Calculated properties

When H₂O* + O* → 2 OH* on Ir(111) with 9.7 O·nm⁻² preadsorbed (supercell area of 1.03 nm²) is calculated with r²SCAN+rVV10//rev-vdW-DF2 (remark: the same calculation in rev-vdW-DF2 missed its lab check on clean surfaces' barriers; the layer rearranges into a higher form than its reference, and a lower one may exist; the search may have missed a lower arrangement of the layer), the barrier height from the separately adsorbed reactants is 0.28 eV, the reverse barrier height, Eb,rev, from products at infinite separation on the surface is 0.03 eV and the TS energy shift, covered minus clean surface, gas-referenced is 1.23 eV.
We ran r²SCAN+rVV10 on GaMe3 adsorbed on bare amorphous HfO2 (molecular adsorption, coverage 0.84 nm⁻²) (remark: one small patch, and a learned potential made the glass) and found that its slab deformation energy is 0.40 eV, its distortion energy of the adsorbate, E_dist,ads is 0.52 eV, its interaction energy between the distorted adsorbate and distorted surface is -2.74 eV and its non-local van der Waals contribution to the adsorption energy is -0.40 eV.
We ran rev-vdW-DF2 on the band of the O-C stretch of CH3 bonded to O (one mode per cell) at the reacting site before the step OMe* + H* → MeOH (earlier: MeOH dissociates at a bond to H) on bare Mo(110) (1.1 nm² cell) and found that its mean internuclear distance r of the bonds taking part in the stretch is 1.445 angstrom.
When gaseous BH2(NMe2) (name: (dimethylamino)borane) is calculated with binary-encounter-Bethe (BEB) theory on G0W0 levels//ωB97X-D3(BJ) (remark: not checked against measurements), the electron ionization (EI) cross-section peak energy is 74 eV.
When the second intermediate in the OH⁻-mediated aqueous cleavage of the Si-Si bond of the silicon model cluster SiH(SiH₃)₂-SiH₃ (no further explicit waters, etchant at 1 mol/L, associative path; at this point: with the bond broken and a new group on the center) is calculated with B3LYP-D4/C-PCM, the r(Si–Si_leaving) is 3.996 angstrom, the Si–O distance to the incoming group is 1.663 angstrom and the new bond–leaving group bond angle is 52 degrees.
When the Zn–Zn complex (Zn_Al–Zn_Al) in α-alumina (charge +1, spin 3/2, about C1 symmetry, nucleus: Zn with 6 O at 1.92 to 2.14 Å, part of the defect, 2.05 Å from the atom with the most spin) is calculated with HSE06 (remark: the ground state is unsure), the CQ(⁶⁷Zn) is 17.5 MHz, the EFG asymmetry parameter η is 0.65, the ∫(ρ↑ − ρ↓) dV over the atom's Voronoi cell is 0.145 electrons, the integrated s spin density inside the atomic PAW sphere is -0.027 electrons, the net p-electron spin within the atom's projector augmented-wave sphere is -0.032 electrons and the Nd↑ − Nd↓ in the atom's PAW sphere is 0.205 electrons.
When a Ga atom (bonded to 4 O; 3.60 Å from the defect) at an O vacancy holding one H (charge +1; as H on metal; the missing O was bonded to 4 In; nearest metals In at 2.2 Å, In at 2.2 Å, In at 2.5 Å, In at 2.6 Å and Ga at 3.6 Å) in amorphous indium gallium oxide with an atomic In:Ga ratio of 2:1 is calculated with r²SCAN (remark: such values missed their lab check; a learned potential made the glass), the quadrupole interaction constant C_Q of the ⁷¹Ga nucleus is 8.5 MHz and the EFG asymmetry parameter η is 0.78.
When an intermediate local minimum on the potential energy surface for the gas-phase addition MoOCl₃ + BCl₃ → Mo(BCl₂O)Cl₄ (2S+1 = 2, both reacting bonds (old and new) present) is calculated with ωB97X-D3(BJ), the d(B–Cl) for the bond broken by the reaction is 1.99 angstrom, the Mayer bond order (MBO) of the B–Cl bond cleaved during the reaction is 0.70, the r_Mo–Cl (bond formed during the reaction) is 2.52 angstrom, the Mo-Cl Mayer bond order (bond formed by the reaction) is 0.62, the r_B–O (bond formed during the reaction) is 1.52 angstrom and the B-O Mayer bond order (bond formed by the reaction) is 0.79.
We ran ωB97M-V/SMD//B3LYP-D4 on the cleavage of the Si–Ge bond by aqueous OH⁻ in the SiH(GeH₃)(SiH₃)-GeH₃ cluster model of SiGe (microsolvated by 3 extra waters, 1 mol/L etchant, associative route) (remark: this method missed its lab check) and found that its relative Gibbs energy of the pre-reactive complex (25 °C, separated reactants as zero) is 28.6 kJ mol⁻¹, its G(TS1) − G(separated reactants) for Si–O formation at 25 °C is 51.9 kJ mol⁻¹, its Gibbs energy change from the separated reactants to the first intermediate (adduct) at 25 °C is 24.2 kJ mol⁻¹, its Gibbs free energy of the second intermediate (bond cleaved, new group on the central atom) relative to the separated reactants at 25 °C is 22.7 kJ mol⁻¹, its Gibbs free energy change at 25 °C from the isolated reactants to the third transition state (transfer of hydrogen) is 33.1 kJ mol⁻¹ and its free energy of the product complex with respect to the isolated reactants at 25 °C is -44.1 kJ mol⁻¹.
When the gas-phase dissociative ionization e⁻ + Te(NEt2)(OH) → Te(OH) + NEt2⁺ (rearranged) + 2 e⁻ is calculated with r²SCAN-D4//ωB97X-D3(BJ) (remark: not checked against measurements), the 0 K thermochemical threshold energy is 7.02 eV.
We ran r²SCAN with a full core hole on an O atom (neighbours Ga at 1.86 Å (which has 5 O), Ga at 1.86 Å (3 O); 3.15 Å from the defect) at an O vacancy (charge 0; the missing O was bonded to 3 Ga; nearest metals Ga at 1.5 Å, Ga at 1.7 Å, Ga at 2.5 Å, Ga at 3.3 Å and Ga at 3.5 Å) in amorphous 1:4:1 indium-gallium-zinc oxide (remark: such values missed their lab check; a learned potential made the glass) and found that its O K-edge XAS onset shift vs. the same atom in the defect-free structure is -0.48 eV and its defect-induced shift of the same atom's O K-edge absorption centroid is 0.04 eV.
When the insertion reaction ScBr₃ + SiF₂ → Sc(SiBrF₂)Br₂ in the gas phase is calculated with r²SCAN-D4 on a saddle from the learned potential OrbMol-v2 (remark: not checked against measurements; DFT didn't confirm this saddle), the electronic energy of the transition state for step 2 of 2 on the singlet pathway relative to the separated reactants is -90.6 kJ mol⁻¹.
We ran HSE06 on Al on Ge's site next to Ga on Ge's site in rutile GeO2 (P42/mnm) (in its lowest form at each charge) (remark: the supercell may bias an open shell's anisotropy; not checked against measurements) and found that its P_min (q = 0), lowest principal value of the elastic dipole tensor Pij (P > 0 for expansion) is -2.4 eV, its middle principal value of the elastic dipole tensor Pij at q = 0 (positive = expands the crystal) is 8.4 eV and its maximum eigenvalue of the elastic dipole tensor Pij for q = 0 (positive = expansive) is 14.2 eV.
When N on O's site next to a vacancy of O in HfSiO4 (I41/amd) (charge +3, atom: N with 1 O at 1.57 Å, 1 Si at 1.81 Å and 2 Hf at 2.24 to 2.34 Å, part of the defect) is calculated with HSE06 ΔSCF on r²SCAN geometries (remark: such values missed their lab check), the N 1s BE shift referenced to the nitrogen-on-oxygen defect with charge -1 is 5.56 eV.
We ran r²SCAN on a neutral Mo vacancy in cubic trimolybdenum silicide (No. 223) (chemical-potential range limited by precipitation of the pure elements or by vacancies forming spontaneously, without other compounds as competing phases) (remark: not checked against measurements) and found that its defect formation energy (Mo-rich) is 2.22 eV and its defect formation energy (Si-rich) is 1.78 eV.
When an O atom (bonded to 3 In; 3.79 Å from the defect) at an O vacancy (charge 0; the missing O was bonded to 4 In; nearest metals In at 1.7 Å, In at 2.2 Å, In at 2.3 Å, In at 2.6 Å and In at 3.8 Å) in amorphous In2O3 is calculated with LAK on r²SCAN geometries (remark: such values missed their lab check; a learned potential made the glass; it may ionize in a larger cell; includes a lasting rearrangement of the glass), the ¹⁷O quadrupole coupling constant (C_Q) is 4.24 MHz.
When a Mo atom (bonded to 6 F, and to O of the surface) of intact adsorbed MoF6 on La₂O₃(0001) (hexagonal phase, clean surface) (adsorbed at a surface density of 0.83 × 10¹⁴ per cm²) is calculated with r²SCAN on r²SCAN+rVV10 geometries (remark: partly dissociated, with a bond stretched by over 18%; at best metastable, as a reacted form is lower; a bond of the surface opens; a little less sure, as it converged slowly), the Bader charge on core-ionised Mo, counting the hole's positive charge is 2.71 e and the ΔN_Bader of the adsorbate (core-hole state minus ground state, overestimates charge transfer) is 0.75.
When a Zr atom (bonded to 1 H at 2.03 Å and 6 O at 2.07 to 2.50 Å; bonded to the added H; 1.4 Å into the orthorhombic Hf0.5Zr0.5O2 from the interface) at an O vacancy with added 2 H (charge +2; 0.7 Å into the amorphous SiO2 from the interface) in a stack of o-Hf₀.₅Zr₀.₅O₂(100) on a-SiO₂ is calculated with r²SCAN ΔSCF on HSE06 geometries (remark: atoms' shifts narrowly missed their lab check; one small model of the interface; the alloy is an ordered stand-in; includes a wider rearrangement of the stack), the ΔBE (Zr 3d, same atom, with defect minus without) is 0.45 eV.
We ran r²SCAN-D4//ωB97X-D3(BJ) on the encounter complex in the gas-phase protolytic reaction of Sc(OH)₂Br with H₂O yielding Sc(OH)₃ and HBr (spin singlet) (remark: not checked against measurements) and found that its enthalpy relative to the separated reactants at 298 K is -101.8 kJ mol⁻¹.
We ran HISS + one-dimensional multiphonon theory with HSE06 coupling on the Si–F complex (Si_C–Fᵢ) in 4H-silicon carbide (hexagonal C site, spin moment 1 μB in charge state 0 and 0 μB in charge state -1) (remark: one charge is never the lowest (negative U); such values missed their lab check badly, and real capture can be far faster) and found that its electron-capture cross section of the 0 charge state at 300 K, direct multiphonon process is 1.3e-21 cm².
When an O atom (bonded to 2 In, 1 Ga and 1 Zn; 3.72 Å from the defect) at an O vacancy (charge +2; the missing O was bonded to 4 In; nearest metals In at 2.0 Å, In at 2.3 Å, In at 2.5 Å, In at 2.6 Å and In at 3.1 Å) in amorphous 4:1:1 indium-gallium-zinc oxide is calculated with r²SCAN (remark: such values missed their lab check; a learned potential made the glass; includes a lasting rearrangement of the glass), the ¹⁷O quadrupole coupling constant (C_Q) is -1.48 MHz and the EFG asymmetry parameter η is 0.44.
When an O atom (neighbours Zn at 1.91 Å (which has 4 O), Zn at 1.92 Å (4 O), Zn at 1.99 Å (5 O), Zn at 2.05 Å (4 O)) in amorphous gallium zinc oxide with an atomic Ga:Zn ratio of 1:5 (quenched sample no. 6, free of defects, convolved with a 1 eV broadening function, energies calibrated on the observed peak of ZnO) is calculated with LAK with a full core hole on r²SCAN geometries (remark: not checked against measurements; a learned potential made the glass), the oxygen K-edge photoabsorption cross section at peak 1 of 5 is 0.90 Mb, the oxygen K-edge photoabsorption cross section at peak 2 of 5 is 0.65 Mb, the photoabsorption cross-section σ at the 3rd of 5 O K-edge peaks is 0.63 Mb, the O K-edge absorption cross section at the 4th of 5 peaks is 0.45 Mb and the O K-edge absorption cross section at the 5th of 5 peaks is 0.49 Mb.
When aqueous [Zn(C6H5N3)2(H2O)4]²⁺ (octahedral, singlet, ligand bound by 2 ring N, protonated at ring N ×2; ligand, in any protonation state: benzotriazole) is calculated with ωB97M-V/SMD//B3LYP-D4 with no outer waters, the HOMO level is -9.288 eV, the LUMO energy level (E_LUMO, potentially a diffuse state) is 0.148 eV, the continuum solvation free energy ΔG_solv is -723.2 kJ mol⁻¹ and the electric dipole moment with respect to the center of mass is 8.40 D.
We ran HSE06 on r²SCAN geometries on an O atom (bonded to 2 In, 1 Ga and 1 Zn; 2.96 Å from the defect) at an O vacancy holding one H (charge +1; as H on metal; the missing O was bonded to 2 In and 1 Ga; nearest metals Ga at 2.0 Å, In at 2.3 Å, In at 2.7 Å, Zn at 3.7 Å and Ga at 3.8 Å) in amorphous 10:1:1 indium-gallium-zinc oxide (remark: such values missed their lab check; a learned potential made the glass) and found that its ¹⁷O quadrupole coupling constant (C_Q) is 1.66 MHz.